Simulation summary

At the r2SCAN level, Sr2EuSnS4 (space group P4/mmm) shows an atomic volume of 26.4 Å³/atom. According to PBEsol, monoclinic Ti5Mo5Ge2B4 (space group No. 8) has a PBEsol (∂P/∂T)_V at room temperature of 3.81 MPa/K. At the r²SCAN+rVV10 level, cubic Na2NiCl6 (space group No. 225) shows a formation energy from the elements of -1.28 eV atom⁻¹. At the PBE0 level, Ca4Zr3Sb2F30 (space group C2/m) shows a computed direct gap E_g^dir of 7.90 eV, a computed E_g^SOC of 7.89 eV, a density of 2.67 g/cc and a formation energy ΔE_cp relative to the most competing phases of 15 meV atom⁻¹. At the PBE level, TbAl3(BO3)4 (space group R32) shows a formation energy from the elements of -2.81 eV atom⁻¹. According to PBEsol+DMFT at 600 K, paramagnetic, beta-cobalt pyroarsenate (space group No. 12) has a largest DMFT instantaneous local moment m_inst along the spin quantisation axis of 2.93 μB, a largest screened local moment along one axis from paramagnetic DMFT of 2.9 μB and a paramagnetic DFT+DMFT gap of 3.2 eV. At the PBE level, monoclinic MgCr2O7 (magnesium dichromate) (space group No. 6) shows a magnetization M of 0.00 Bohr magnetons per atom. At the r2SCAN level, Gd3Au4Bi4 (space group P-43m) shows a highest magnetic moment on any atom of 7.07 μB, a net magnetization of 0.00 T, a magnitude of the spin polarization at the Fermi level of 0.0 % and an energy gain of the FM state over the most stable alternative spin configuration of -10.1 meV per magnetic atom. According to r²SCAN+rVV10, monoclinic Rb2(OH)Br (space group No. 11) has a formation energy from the elements of -1.66 eV atom⁻¹. According to r²SCAN+rVV10, K2CuZnSb2 (space group P-6m2) has an atomic volume of 29.7 Å³/atom. At the r2SCAN level, tetragonal Cs2BaBr4 (space group No. 122) shows a density of 4.31 g/cc, a formation energy ΔE_cp relative to the most competing phases of 26 meV atom⁻¹ and an E_coh of 3.48 eV atom⁻¹. In experiments on Cs2BaBr4 (phase not stated), the density is 4.4 g/cm³ (Eu-doped). According to r2SCAN, cubic ScMnFeGe (space group No. 216) has a formation energy from the elements of -0.13 eV atom⁻¹.